| Formula | Symmetry | Functional | Calculated VBM–CBM gap [eV] |
|---|---|---|---|
| RuRh3 | I4/mmm | optPBE-vdW | 0.00 |